Compound, Symmetry, Case, Theory, Hole mass (harmonic mean over directions) [m_e]
Li2TeF6, "P-31m, No. 162", -, DFT-LDA, 1.395
HfZr2TiS8, Pm, "sheet, 2 layers", rVV10, 0.254